Calculated properties

r²SCAN run on Ti4MoN5 (No. 87) finished: heat of formation = -1.62 eV atom⁻¹
HSE run on SnGe4Si3 (No. 121) finished: calculated minimum direct band gap = 1.06 eV, calculated SOC-corrected band gap = 0.89 eV